Calculated properties

HSE run on monoclinic C7H4O3S [P21/c] finished: calculated band gap = 4.24 eV